DFT results

[PBEsol] Ga2PSb in P-4m2: formation energy = -0.2 eV per atom
[PW91] VHfS2Se2, nanosheet, uniaxial strain εxx = +2%, x ∥ shortest lattice vector (remark: doubtful): work function = 5.5 eV
[MACE-MPA-0 (machine-learned potential)] YSc2N3 (yttrium scandium nitride) in P-3m1, biaxial ε∥ = -3%, (0001) plane: volume = 12 Å³ per atom
[PBEsol] Al5P3As2 in R3m, under uniaxial strain of -1% in the [0001] direction: calculated band gap = 1.2 eV
[PBEsol] ZrTiSi2 in P21/m (remark: doubtful: it includes the strain energy of another functional's geometry): formation energy = -0.9 eV per atom
[PBE+D3(BJ)] Al2Te3 (aluminum telluride) in P-3m1, under uniaxial strain of +1.2% in the [11-20] direction: volume = 27 Å³ per atom
[PET-MAD-S 1.6 (machine-learned potential)] Ru-Cu-Al compound RuCuAl4 in Cmmm: formation energy = -0.4 eV per atom
[r²SCAN+rVV10] krieselite (Al2GeO4F2) (remark: doubtful: it includes the strain energy of another functional's geometry): formation energy = -3.1 eV per atom